First-principles data

Q: What does LDA give for Nb3Ti4Mo (P4/mmm)?
A: The density of electronic states g(E) within roughly 0.2 eV on either side of the Fermi level is 1.840 states/eV per atom.

Q: What does r2SCAN give for M'-type TaGdO4 (+1% equibiaxial strain in (001))?
A: The maximum atom-resolved spin moment is 6.929 Bohr magnetons, the strain-induced change in total energy is 2.070 meV per atom and the ⟨σ∥⟩ (tension positive) is 2.575 GPa.

Q: What does HSE06 give for SnInNi2 (P-6m2) (remark: doubtful)?
A: The E_mix (ref. NiSn and NiIn, both P63/mmc) is -0.242 meV per atom.

Q: What does r2SCAN give for TaCa2NaO5 (Immm) (remark: without LO-TO splitting)?
A: The maximum zone-center phonon frequency (no LO-TO splitting) is 756 1/cm.

Q: What does PBEsol give for In3Al3P2Sb4 (P3m1) (at 3 GPa) (remark: without LO-TO splitting)?
A: The maximum zone-center phonon frequency (no LO-TO splitting) is 434 1/cm.

Q: What does r2SCAN give for ZnCd5SSe5 (R3) (-0.5% equibiaxial strain in (0001))?
A: The V/N is 27.0 Å³/atom.

Q: What does r2SCAN give for MgKAs (P4/nmm)?
A: The highest Γ-point phonon frequency of the simulation cell is 301.7 1/cm.

Task: estimate the PBEsol result for GdNi2 (Fd-3m).
Answer: V/N 14.8 Å³/atom